Simulation summary

MS0 gives a neutral O vacancy defect (v_O) in a sheet of CaOCl (24 atoms/cell) an EA of 3.40 eV.

DFT-PBEsol gives La4AuZn2Al in C2/m a formation energy of -0.40 eV atom⁻¹.

DFT-HSE06 predicts that a Sn-for-As substitution (Sn_As) in GaAs in P42/mnm (substitution level 1/16) (remark: doubtful: the cell isn't fully relaxed) has a ΔE_sub of 2.08 eV.

DFT-PBEsol gives the (3 1 1) surface plane of CaTl3 in Pm-3m (thickness t = 8.6 Å) (remark: doubtful) a near-Fermi-level density of states (DOS, window half-width ≈ 0.2 eV) of 0.536 states/eV per atom.